Within PBEsol, Ga3BN2P2 (P-4m2) is found to have a polycrystalline shear modulus in the Voigt-Reuss-Hill approximation of 91.85 GPa, a polycrystalline Young's modulus (Hill) of 227.9 GPa, a c11 of 289.1 GPa, a c12 of 45.75 GPa and a c13 of 105.1 GPa.
Within MACE-MPA-0 (machine-learned potential), strontium palladium germanide (Sr2Pd3Ge) (R-3m, No. 166) is found to have a polycrystalline shear modulus in the Voigt-Reuss-Hill approximation of 28.06 GPa, a polycrystalline Young's modulus (Hill) of 74.23 GPa, a c11 of 116.1 GPa, a c12 of 38.78 GPa, a c13 of 47.65 GPa and a c33 of 130.4 GPa.
CdIn4Sb4S (R3m) was studied in PET-OMAD-S (machine-learned potential), where its polycrystalline shear modulus in the Voigt-Reuss-Hill approximation equals 18.92 GPa, its polycrystalline Young's modulus (Hill) equals 49.27 GPa, its c11 equals 69.80 GPa, its c12 equals 26.37 GPa, its c13 equals 25.40 GPa and its c33 equals 79.59 GPa.
In2BiTe (R-3m) was studied in PET-OMat-S (machine-learned potential), where its polycrystalline shear modulus in the Voigt-Reuss-Hill approximation equals 11.84 GPa, its polycrystalline Young's modulus (Hill) equals 32.47 GPa, its c11 equals 57.55 GPa, its c12 equals 31.04 GPa, its c13 equals 36.00 GPa and its c33 equals 56.06 GPa.
Within PET-MAD-S 1.6 (machine-learned potential), CaCu2Sn intermetallic (R-3m, No. 166) is found to have a polycrystalline shear modulus in the Voigt-Reuss-Hill approximation of 28.81 GPa, a polycrystalline Young's modulus (Hill) of 73.50 GPa, a c11 of 144.9 GPa, a c12 of 60.51 GPa, a c13 of 18.67 GPa and a c33 of 63.89 GPa.
Within PET-OMat-S+D3(BJ) (machine-learned potential), ordered MgCl1.5Br0.5 (Pmm2, No. 25) is found to have a polycrystalline shear modulus in the Voigt-Reuss-Hill approximation of 7.48 GPa, a polycrystalline Young's modulus (Hill) of 19.31 GPa and a Poisson's ratio (Voigt–Reuss–Hill average) of 0.291.
Within PBEsol, zinc indium aluminum oxide (ZnInAlO4) (Imma, No. 74) is found to have a polycrystalline shear modulus in the Voigt-Reuss-Hill approximation of 78.39 GPa, a polycrystalline Young's modulus (Hill) of 203.3 GPa, a Poisson's ratio (Voigt–Reuss–Hill average) of 0.297, a vL (polycrystal) of 6.833 km/s and a polycrystalline transverse sound velocity of 3.673 km/s.
Within PBEsol, ordered In0.5Ga0.125Al0.375Sb (P-4m2, No. 115) is found to have a polycrystalline shear modulus in the Voigt-Reuss-Hill approximation of 24.62 GPa, a polycrystalline Young's modulus (Hill) of 63.07 GPa, a c11 of 85.88 GPa, a c12 of 21.79 GPa and a c13 of 36.72 GPa.
Ti3TaC2 (R-3m) was studied in MACE-MPA-0 (machine-learned potential), where its polycrystalline shear modulus in the Voigt-Reuss-Hill approximation equals 54.26 GPa, its polycrystalline Young's modulus (Hill) equals 146.4 GPa, its c11 equals 335.0 GPa, its c12 equals 111.1 GPa, its c13 equals 86.46 GPa and its c33 equals 237.6 GPa.
Ga2GeSe (I-42d, No. 122) was studied in MACE-MPA-0+D3(BJ) (machine-learned potential), where its polycrystalline shear modulus in the Voigt-Reuss-Hill approximation equals 19.46 GPa, its polycrystalline Young's modulus (Hill) equals 52.36 GPa, its c11 equals 75.19 GPa, its c12 equals 49.78 GPa, its c13 equals 47.87 GPa and its c33 equals 68.08 GPa.
BaPbSe2 (P63/mmc) was studied in SG4, where its polycrystalline shear modulus in the Voigt-Reuss-Hill approximation equals 22.16 GPa, its polycrystalline Young's modulus (Hill) equals 57.18 GPa, its c11 equals 63.83 GPa, its c12 equals 32.39 GPa and its c13 equals 34.73 GPa.
ordered Mg0.5Zn0.5Se (Pmma, No. 51) was studied in PET-MAD-S 1.6 (machine-learned potential), where its polycrystalline shear modulus in the Voigt-Reuss-Hill approximation equals 17.84 GPa, its polycrystalline Young's modulus (Hill) equals 48.22 GPa, its Poisson's ratio (Voigt–Reuss–Hill average) equals 0.352, its vL (polycrystal) equals 4.140 km/s, its polycrystalline transverse sound velocity equals 1.980 km/s and its Debye temperature derived from elastic moduli equals 234.5 K.
Within SevenNet-l3i5 (machine-learned potential), MgZn2Ga2O6 (R3m) is found to have a polycrystalline shear modulus in the Voigt-Reuss-Hill approximation of 45.21 GPa, a polycrystalline Young's modulus (Hill) of 123.2 GPa, a c11 of 213.3 GPa, a c12 of 142.8 GPa, a c13 of 94.70 GPa and a c33 of 252.0 GPa.
tin bismuth selenide (SnBi4Se7) (P-3m1, No. 164) was studied in rVV10, where its polycrystalline shear modulus in the Voigt-Reuss-Hill approximation equals 22.94 GPa, its polycrystalline Young's modulus (Hill) equals 57.81 GPa, its c11 equals 82.47 GPa, its c12 equals 24.28 GPa and its c13 equals 26.96 GPa.
Within MACE-MPA-0 (machine-learned potential), ordered In0.75Ga0.25As0.75Sb0.25 (R3m, No. 160) is found to have a polycrystalline shear modulus in the Voigt-Reuss-Hill approximation of 21.30 GPa, a polycrystalline Young's modulus (Hill) of 55.91 GPa, a c11 of 84.88 GPa, a c12 of 35.26 GPa, a c13 of 29.19 GPa and a c33 of 90.96 GPa.
Within HSE06, Rb4TlBr5 (I4) is found to have a polycrystalline shear modulus in the Voigt-Reuss-Hill approximation of 6.63 GPa, a polycrystalline Young's modulus (Hill) of 17.05 GPa, a c11 of 27.28 GPa, a c12 of 7.92 GPa, a c13 of 4.75 GPa and a c33 of 29.87 GPa.